Simulation summary

With r²SCAN ΔSCF on HSE06 geometries, we obtain for an added F atom (bonded to 1 Si at 1.58 Å; 3.9 Å into the amorphous Si4O5N2 from the interface) at an O vacancy with added F (charge 0; spin moment 1 μB; 2.1 Å into the amorphous Si4O5N2 from the interface) in a stack of Si₄O₅N₂/Si(001) interface (remark: atoms' shifts narrowly missed their lab check; one small model of the interface; the mean of any spin-split line) a F 1s peak position in binding energy (zero at the Si VBM, one-point experimental calibration) of 686.30 eV.